First-principles data

With r²SCAN, we obtain for orthorhombic HoFe6Ga6 (No. 71) a nearest neighbours (Fe–Fe) of 2.49 Å, a nearest neighbours (Fe–Ga) of 2.53 Å and a nearest neighbours (Ho–Ga) of 2.84 Å.
With r²SCAN, we obtain for monoclinic RhAu3Zn6 (No. 11) a nearest neighbours (Rh–Zn) of 2.57 Å, a nearest neighbours (Au–Zn) of 2.61 Å and a nearest neighbours (Zn–Zn) of 2.62 Å.
Calculations on triclinic PuVO3 (No. 2) with r2SCAN+U yield a nearest neighbours (V–O) of 1.96 Å and a nearest neighbours (Pu–O) of 2.33 Å.
With r²SCAN, we obtain for orthorhombic Ba2SiN2 (No. 64) a nearest neighbours (Si–N) of 1.70 Å and a nearest neighbours (Ba–N) of 2.77 Å.
With r²SCAN, we obtain for monoclinic Cs2Ni2US4 (No. 12) a nearest neighbours (Ni–S) of 2.29 Å, a nearest neighbours (U–S) of 2.69 Å and a nearest neighbours (Cs–S) of 3.44 Å.
Calculations on tetragonal ScMnNiGe2 (No. 119) with r²SCAN yield a nearest neighbours (Ge–Ge) of 2.40 Å, a nearest neighbours (Mn–Ge) of 2.41 Å, a nearest neighbours (Ni–Ge) of 2.41 Å and a nearest neighbours (Sc–Ge) of 2.98 Å.
Calculations on triclinic C10H14Cl2CoN2O2 (No. 2) with r2SCAN+rVV10 yield a nearest neighbours (H–O) of 0.98 Å, a nearest neighbours (H–C) of 1.08 Å, a nearest neighbours (N–C) of 1.34 Å, a nearest neighbours (Co–O) of 2.08 Å and a nearest neighbours (H–Cl) of 2.13 Å.
With r2SCAN+rVV10, we obtain for monoclinic Ba3Ce2ThAs6 (No. 12) a nearest neighbours (Ce–As) of 2.96 Å, a nearest neighbours (Th–As) of 3.00 Å and a nearest neighbours (Ba–As) of 3.31 Å.